Simulation summary

## (1 1 0) alpha-Si₂Th surface, 5.8 Å film
PBEsol results
surface energy: 1.2 J/m²

## (0001) hcp Al surface, 7.0 Å film
WC results
surface energy: 0.8 J/m²
lab value: Al (fcc, Fm-3m): mean surface energy 1.1 J/m²

## (112̄0) HfN₃TiZr surface [P3m1, trigonal], 6.3 Å film
SevenNet-0 (machine-learned potential) results
surface energy: 2.2 J/m²

## (1 1 0) ordered Cs₀.₆K₀.₄Cl surface [P4/mmm, tetragonal], 5.7 Å film
PET-OMat-S (machine-learned potential) results
surface energy: 0.1 J/m²

## (1 0 0) Ir₃V surface [I4/mmm, tetragonal], 7.6 Å film
optB88-vdW results
remark: doubtful: it includes the strain energy of another functional's geometry
surface energy: 3.5 J/m²

## (1 0 0) tetragonal rutile O₂V surface, 11.3 Å film
r2SCAN results
remark: doubtful: it includes the strain energy of another functional's geometry
surface energy: 0.7 J/m²

## Ni2AuAg [C2/m], (010) surface, 6.9 Å film
PBE results
surface energy: 1.2 J/m²

## (0 0 1) rocksalt NTi surface [Fm3̄m, cubic], 12.6 Å film
PBEsol results
surface energy: 1.4 J/m²

## (0 0 1) face-centered cubic La surface, 5.1 Å film
r2SCAN results
surface energy: 0.7 J/m²

## (112̄0) Pb₄Se₄SnTe surface [R3m, rhombohedral], 6.5 Å film
PET-OMat-S (machine-learned potential) results
surface energy: 0.4 J/m²

## (0 1 0) AgCuS surface [Cmcm, orthorhombic], 3.4 Å film
PBE results
surface energy: 0.2 J/m²

## wurtzite GaSb [P63mc], (10-10) surface, 7.6 Å film
revPBE results
remark: doubtful: it includes the strain energy of another functional's geometry
surface energy: 0.3 J/m²

## CoPtNi2Si4 [P21/m], (001) surface, 7.7 Å film
SevenNet-0 (machine-learned potential) results
surface energy: 1.0 J/m²

## delta′-NbN [P63/mmc], (11-20) surface, 5.9 Å film
PBE results
remark: doubtful: it includes the strain energy of another functional's geometry
surface energy: 2.7 J/m²

## (1 1 0) PbSnTe₂ surface [P4/mmm, tetragonal], 6.4 Å film
CHGNet 0.3.0 (machine-learned potential) results
surface energy: 0.1 J/m²

## (112̄0) BiSb surface [R3m, rhombohedral], 13.3 Å film
SevenNet-l3i5 (machine-learned potential) results
surface energy: 0.3 J/m²

## (112̄0) hexagonal NW surface [P6̄m2, hexagonal], 8.6 Å film
revPBE results
remark: doubtful: it includes the strain energy of another functional's geometry
surface energy: 1.6 J/m²

## (1 1 0) IrO₄Sn surface [I4₁md, tetragonal], 9.3 Å film
MACE-MPA-0 (machine-learned potential) results
surface energy: 1.2 J/m²

## (0 1 0) O₅Ta₂ surface [Cmmm, orthorhombic], 6.4 Å film
MACE-MPA-0 (machine-learned potential) results
surface energy: 0.7 J/m²

## NiPt [R-3m], (11-20) surface, 9.4 Å film
PBEsol results
surface energy: 2.4 J/m²

## (112̄0) Co₂NiSi₆ surface [P3̄m1, trigonal], 5.7 Å film
PBEsol results
surface energy: 1.9 J/m²

## (0 1 0) Be₃S₄Se₂Zn₃ surface [Cm, monoclinic], 16.8 Å film
PBE results
surface energy: 0.4 J/m²

## L12 Fe3Pd [Pm-3m], (111) surface, 4.2 Å film
SevenNet-l3i5 (machine-learned potential) results
surface energy: 1.5 J/m²

## (1 1 1) fluorite-type AuIn₂ surface, 11.6 Å film
PET-MAD-S 1.6 (machine-learned potential) results
surface energy: 0.6 J/m²